compound  symmetry  case  theory  remark  result
ordered Hf0.5Zr0.5O2  Cmmm  Co at the Hf position (Co_Hf), in the growth that favours it most, with chemical potentials relative to the elements of -1.77 eV for Co and -9.21 eV for Hf  r2SCAN with HSE06 band edges  a lower state may be missing; the host itself is unstable; the chemical potentials are unsure; not checked against measurements  formation energy at the VBM for charge state +3 1.21 eV
amorphous indium gallium zinc oxide with an atomic ratio of In:Ga:Zn = 3:2:1  -  Zn atom (bonded to 4 O; 3.78 Å from the defect) at an O vacancy (charge +2; the missing O was bonded to 2 In and 1 Ga; nearest metals Ga at 2.3 Å, In at 2.5 Å, In at 2.6 Å, Zn at 2.9 Å and In at 3.1 Å)  LAK on r2SCAN geometries  such values missed their lab check; a learned potential made the glass; the sign means little, as η is near 1  ⁶⁷Zn NQCC (C_Q) -20.5 MHz
(2×1) dimer reconstruction of silicon (100) bearing one chemisorbed hydrogen atom on each dimer atom  -  reaction Si-H* + SiH3Me → Si-SiH2Me* + H2 (ligand exchange on a hydrogen-ended surface), 1.18 nm² cell  RPBE//r2SCAN+rVV10  not checked against measurements; a lower path may exist  reaction barrier with respect to the adsorbed initial state 2.64 eV; energy of the activated complex with the isolated reactants taken as zero 2.81 eV; effective barrier with desorption included (largest climb from any state to a later one along the reaction path) 2.81 eV
α-cristobalite SiO2(101) with 4.9 single silanols per nm²  -  band of the bend of OH bonded to Si (mixed with the motion of the slab's own bonds; the lower in wavenumber of 2 such; one mode per cell) at the reacting site after the step O-SiMe3* + ZnEt2 → O-ZnEt* + SiMe3Et (earlier: SiMe3(NMe2) binds at O-H and loses NMe2 as HNMe2), 1.6 nm² cell  r2SCAN+rVV10  the product may have lower forms; less sure, as it couples to atoms that were held  contribution of the assigned motion to the band 64 %
Ti2N  P42/mnm  cleavage on the (101) plane, anti-rutile-type structure, cut between atomic planes 1.05 Å apart, with Ti outermost on both sides  r2SCAN  r2SCAN probably overstates the clean faces' magnetism  tensile stress across the cleavage plane when rigidly opened by 1.05 Å 28.1 GPa; tensile stress across the cleavage plane when rigidly opened by 1.4 Å 17.6 GPa; tensile stress across the cleavage plane when rigidly opened by 1.9 Å 7.33 GPa; tensile stress across the cleavage plane when rigidly opened by 2.6 Å 4.20 GPa; tensile stress across the cleavage plane when rigidly opened by 3.6 Å 1.69 GPa
vacuum-separated HfO2 (101) slab containing 6 cation planes and constructed from the tetragonal structure (space group P42/nmc)  -  indexed on a 3.6 × 3.6 × 5.2 Å cell, with 2 H2O taken up on each face, doped with 1 Ti for Hf per 45 Å² cell, dopants in the second cation layer at the face with the lower vacuum level before doping  r2SCAN+rVV10  this method missed its lab check; the doped film is only metastable  segregation energy relative to the slab center (negative = favorable) -0.149 eV per Ti
a-InZnO (In:Zn = 1:1)  -  O atom (bonded to 3 In and 1 Zn; 3.57 Å from the defect) at interstitial H (charge +1; as a hydroxyl; nearest metals Zn at 2.5 Å, Zn at 2.5 Å, In at 2.7 Å, In at 3.0 Å and In at 3.0 Å)  r2SCAN  not checked against measurements; a learned potential made the glass; without the cell's charged background, about 0.2 eV higher per unit of positive charge; with the core hole its sign may differ  initial-state O 1s binding energy relative to the average for oxygen in the defect-free film 0.45 eV; initial-state O 1s core-level binding energy shift relative to the same atom in the defect-free structure 0.11 eV
Ti  P6_3/mmc  substitutional Ir solute on the Ti site at the (0001) deformation fault (I2)  r2SCAN  this method probably overstates the magnetism  nearest-neighbor distance of Ir on the site nearest the fault plane 2.773 angstrom; Ir nearest-neighbour distance far from the fault plane 2.758 angstrom; relaxation volume at a bulk-like site far from the fault plane -6.2 Å3
a-InGaO (In:Ga = 3:1)  -  O atom (neighbours In at 2.17 Å (which has 5 O), In at 2.19 Å (5 O), In at 2.26 Å (4 O), In at 2.32 Å (5 O); 2.41 Å from the defect) at an O vacancy (charge 0; the missing O was bonded to 3 In; nearest metals In at 1.6 Å, In at 1.8 Å, In at 2.3 Å, Ga at 3.6 Å and In at 3.8 Å)  LAK ΔSCF on r2SCAN geometries  not checked against measurements; a learned potential made the glass  O 1s XPS binding energy shift vs. the mean over O atoms in the defect-free film 0.15 eV
zinc-blende CdTe  F-43m  interstitial Pt  HSE06  a lower state may be missing; spin-orbit coupling matters here, and is left out; less sure for a partly filled d or f shell; this method missed its lab check  charge-state transition level (+/0) referenced to the VBM 0.39 eV; donor ionization energy (+/0) 1.19 eV
reaction Ru(cyclo[CCHCHCHCH])* → Ru* + cyclo[CCHCHCHCH]* on Ru/Si-terminated CsCl-type RuSi(110) precovered with 14.4 Si per nm²  -  0.97 nm² cell  optB88-vdW//rev-vdW-DF2  the same calculation in rev-vdW-DF2 missed its lab check on clean surfaces' barriers; the surface itself rearranges; the layer rearranges into a higher form than its reference, and a lower one may exist; an adsorbed state may be short-lived; only an estimate, as no saddle converged  E_TS − E_IS, with the adsorbed reactant as initial state 1.93 eV
Al2Ti  Cmmm  Cl at a vacancy of Ti near Ti on Al's site, replacing one 4j Al atom, with the a axis shorter than b  RPBE  not checked against measurements  formation energy relative to that of off-center Cl on Al's site, at the 4j Al site -0.05 eV